Within rev-vdW-DF2, ZnF adsorbed on Ir(111) (remark: this method missed its lab check) is found to have an energy of formation from Zn(s), HF(g) and H2(g) of -1.13 eV. Within r2SCAN+rVV10, a free-standing (110) film of 8 cation layers cut from polar orthorhombic (Pca21) HfO2 (polar axis c, at +3% biaxial strain, bare) (remark: not checked against measurements) is found to have an avg. bond length of surface O (CN = 2) of 2.00 Å, an average Bader charge of 2-fold coordinated surface O of -1.25 e, an avg. bond length of surface O (CN = 3) of 2.13 Å and an average Bader charge of 3-fold coordinated surface O of -1.32 e. the formation of the NH3⁺/SiCl2⁻ ion pair in electron collisions with free SiCl2(NH3) molecules was studied in B2GP-PLYP-D3(BJ)//ωB97X-D3(BJ) (remark: not checked against measurements), where its minimum energy thermochemically required for the reaction at 0 K equals 9.74 eV. Within r2SCAN+rVV10//rev-vdW-DF2, the reaction Al(CH3CH(CH2)CH3)2(Cp)* → Al(CH3CH(CH2)CH3)2* + (Cp)* on Al-terminated Al3Ti(110) (remark: the same calculation in rev-vdW-DF2 missed its lab check) is found to have an energy barrier for the surface reaction from the adsorbed initial state of 0.31 eV and a transition-state energy relative to the gas-phase reactant of -0.54 eV. A Zn atom (bonded to 4 O; 2.92 Å from the defect) at an O vacancy (charge +2; the missing O was bonded to 1 In, 1 Ga and 2 Zn; nearest metals Ga at 1.9 Å, In at 2.4 Å, Zn at 2.4 Å, Zn at 2.9 Å and Zn at 3.0 Å) in amorphous oxide with a metal composition of In:Ga:Zn = 3:1:2 was studied in HSE06 on r2SCAN geometries (remark: such values missed their lab check; a learned potential made the glass; includes a lasting rearrangement of the glass), where its ⁶⁷Zn NQCC (C_Q) equals 15.5 MHz. Within rev-vdW-DF2, parallel bilayer BN on the sliding pathway with initial state Ab Bc and final state Ab Ca (P_⊥ = 1 GPa, sites bottom → top, anions uppercase) (remark: not checked against measurements; sensitive to the choice of valence shells) is found to have a formation energy of a shear domain wall within the FK model of 0.803 eV/nm, a tensile domain-wall energy per unit length in the FK model of 1.286 eV/nm and a tensile domain wall width (Frenkel-Kontorova model) of 9.73 nm. Within DFT-LDA, Ga-doped wurtzite Zn0.67Mg0.33O with Ga on 12.5% of cation sites and charge-compensating vacancies on 6.25% of cation sites (zero pressure, one Zn23Mg16Ga6O48 SQS) (remark: not checked against measurements) is found to have a kt² of 20.3 %. Within r2SCAN+rVV10, monoclinic (P21/c) ZrO2 with La on 12.5% of the cation sites and compensating vacancies on 3.12% of the O sites (stress-free, one quasi-random Zr28La4O62 cell) is found to have a mean BEC of La of 4.30 e, a mean BEC of Zr of 5.25 e and a mean BEC of O of -2.65 e. a C dangling bond (backed by three Si) with added OH near the interface of SiO2 on the polar faces of 4H-SiC (d = 0.9 Å into 4H-SiC, interface 2: SiO2/C-face 4H-SiC(000-1)) was studied in r2SCAN meta-GGA (remark: one site in one model; this method missed its lab check), where its relaxed O-H bond length, charge 0 equals 0.971 Å, its harmonic O-H stretching-mode wavenumber (q = 0) equals 3602 1/cm, its anharmonic ν(O-H), q = 0 equals 3381 1/cm, its harmonic O–D stretching frequency, charge state 0 equals 2623 1/cm and its anharmonic O-D LVM wavenumber, q = 0 equals 2505 1/cm. Ge (Fd-3m) (under a constant hydrostatic tension of 2 GPa, in shear on (111) along [11-2], other stresses relaxed, stress and strain counted from the hydrostatic state) was studied in r2SCAN meta-GGA, where its shear-induced dilatation at 42% shear strain equals -3.9 %. Within scalar-relativistic ωB97M-V, an isolated neutral Ne–Ta atom pair (lowest electronic state found, relative to the separated-atom limit) (remark: not checked against measurements) is found to have a potential energy of interaction with the atoms 0.25 Å apart of 6979.5 eV, a potential energy of interaction with the atoms 0.3 Å apart of 4491.7 eV, a potential energy of interaction with the atoms 0.35 Å apart of 2976.3 eV, a potential energy of interaction with the atoms 0.4 Å apart of 2050.5 eV, a potential energy of interaction with the atoms 0.45 Å apart of 1459.8 eV and a potential energy of interaction with the atoms 0.5 Å apart of 1061.7 eV. An ordered monolayer of the aminosilane C10H17NSi (O-H* + R-SiMe2(NMe2) → O-SiMe2R* + HNMe2, R = phenyl) on α-Al2O3(0001) (hydroxylated, 15.3 μ-OH/nm²) (packing density 2.04 molecules/nm², 2 per supercell) was studied in r2SCAN+rVV10 on rev-vdW-DF2 geometries (remark: not checked against measurements), where its ΔE_rxn per molecule (vs uncoated surface + gas, negative if favourable) equals -0.76 eV.